## ZnAu$_{2}$SiS$_{4}$ in I-42m
DFT-r2SCAN results
lattice constant a: 5.288 Å
lattice constant c: 11.70 Å
density: 6.252 g/cm³
mean distance to the nearest neighbour: 2.265 Å
shortest distance from Zn to its first shell of neighbours: 2.360 Å
longest distance from Zn to its first shell of neighbours: 2.360 Å

## Si3C2Ge in Cm, +1.5% biaxial strain in the (001) plane
DFT-r2SCAN results
calculated band gap: 0.00 eV

## Cs2PbSnBr6 in P4/mmm, -2.4% biaxial strain in the (110) plane
DFT-PBE results
strain normal to the (110) plane: 2.242 %

## VTaCN in R3m
DFT-PBEsol results
density of states within about 0.2 eV of the Fermi level: 0.426 states/eV per atom
mean Fermi velocity: 4.675 10⁵ m/s